GaAlP2 (#160), -1.5% uniaxial deformation along [1-100] | GLLB-SC | electron band mass 0.32 m₀